MgCd7Te8 in F-43m, XPS Cd 3d signal, reference: cadmium, in space group 194 by r²SCAN → binding energy relative to the valence band maximum 404.58 eV, shift in binding energy -0.62 eV, initial-state contribution to the core-level shift -1.45 eV, screening contribution to the core-level shift 0.83 eV